First-principles data

We ran HSEsol on 1T-CrSe<sub>2</sub> (+3% [11-20] uniaxial strain) and found that its net magnetization is 0.82 μB per atom.
When MnHg<sub>2</sub>S<sub>3</sub> (I-4m2) is calculated with GGA-PBE, the calculated band gap is 0.20 eV.